Simulation summary

Q: What does TASK give for NbCuNa2S4 (I-42m)?
A: The calculated direct gap Eg,dir is 1.504 eV.